{"formula": "filled skutterudite LaOs4Sb12", "xc": "r2SCAN+rVV10", "cohesive energy [eV per atom]": 4.51}
{"formula": "orthorhombic stannous sulfide", "sg": "Pnma", "case": "cell and ions relaxed in r2SCAN+rVV10", "xc": "RPA", "cohesive energy [eV per atom]": 3.56, "lab value": "cohesive energy 682 kJ/mol, or 3.53 eV per atom (heats of formation)"}
{"formula": "L12 HfRh3", "xc": "DFT (r2SCAN)", "cohesive energy [eV per atom]": 6.45}
{"formula": "B4C", "sg": "Cm", "xc": "r2SCAN+rVV10", "cohesive energy [eV per atom]": 6.71, "lab value": "B4C (R-3m): cohesive energy 3020 kJ/mol"}
{"formula": "T1-pentamolybdenum trisilicide", "case": "based on the r2SCAN crystal structure", "xc": "RPA", "cohesive energy [eV per atom]": 6.00}
{"formula": "Hg2SO4", "sg": "P2/c", "xc": "r2SCAN+rVV10", "cohesive energy [eV per atom]": 3.36}
{"formula": "ZnB12O14(OH)10", "sg": "P21/c", "xc": "DFT (r2SCAN)", "cohesive energy [eV per atom]": 5.62}
{"formula": "Li3Al2", "sg": "R-3m", "xc": "r2SCAN+rVV10", "cohesive energy [eV per atom]": 2.66}
{"formula": "O'3-NaNiO2", "sg": "C2/m", "xc": "DFT (r2SCAN)", "cohesive energy [eV per atom]": 4.26}
{"formula": "gallium chloride", "sg": "C2/m", "xc": "DFT (r2SCAN)", "cohesive energy [eV per atom]": 2.97, "lab value": "GaCl3 (phase not stated): cohesive energy 2.97 eV per atom (heats of formation)"}
{"formula": "Zn2In2S5", "sg": "R3m", "xc": "DFT (r2SCAN)", "cohesive energy [eV per atom]": 3.27}
{"formula": "α-Bi2O2(SeO3)", "sg": "Aem2", "xc": "r2SCAN+rVV10", "cohesive energy [eV per atom]": 4.01}
{"formula": "rock-salt CsF", "sg": "Fm-3m", "case": "on the r2SCAN structure", "xc": "diffusion Monte Carlo", "cohesive energy [eV per atom]": 3.64, "lab value": "cohesive energy 169 kcal/mol (six-coordinate structure)"}
{"formula": "Ba3Zr2S7", "sg": "P42/mnm", "xc": "DFT (r2SCAN)", "cohesive energy [eV per atom]": 5.36}
{"formula": "alpha-ThSi2-type lanthanum disilicide", "xc": "DFT (r2SCAN)", "cohesive energy [eV per atom]": 5.13}
{"formula": "Ba4Ga4SnSe12", "sg": "P-421c", "xc": "r2SCAN+rVV10", "cohesive energy [eV per atom]": 4.11}